The point defect H_i× in monoclinic zinc metasilicate (ZnSiO3) [#12] (30-atom cell, from the pure elements) was studied in AM05 (remark: doubtful: it includes the strain energy of another functional's geometry), where its defect formation enthalpy ΔHf equals 1.78 eV.
Within HSE06+D3(BJ), the (11-20) surface of rhombohedral CdScInO4 [#160] (3.5 Å film) is found to have a calculated smallest direct gap of 3.264 eV.
A sheet of ZrSe3 was studied in r2SCAN+rVV10, where its ionization potential (IP) equals 5.66 eV.
tetragonal NiAg [#123] was studied in GGA-PBEsol, where its crystallographic density Dx equals 10.29 g/cc, its average nearest-neighbor distance equals 2.657 Å, its mean Ni–neighbor distance (12 nearest neighbors) equals 2.669 Å and its mean Ag–neighbor distance (12 nearest neighbors) equals 2.669 Å.
Within GGA-PBEsol, the point defect Pb_Ga (next to 4 N) in trigonal GaAlNP [#156] (12.5% Pb) is found to have an a of 3.541 Å, a lattice constant c of 11.58 Å, a mean dopant–neighbour distance over the 4 closest atoms of 2.354 Å and a volumetric strain based on volume per atom of 3.435 %.
monoclinic GaAlO3 [#12] was studied in GGA-PBEsol, where its hole eff. mass (directional harmonic avg.) equals 4.088 m₀.
Within GGA-PBE, the (110) surface of orthorhombic chromium tetraboride (CrB4) [#71] (4.9 Å film) (remark: doubtful) is found to have a density of states within about 0.2 eV of the Fermi energy of 0.510 states/eV per atom.
Within revPBE+D3(BJ), the (10-10) surface of SnGe [P-3m1] (11.1 Å film, hydrogen-capped) (remark: doubtful) is found to have a density of states within about 0.2 eV of the Fermi energy of 0.051 states/eV per atom.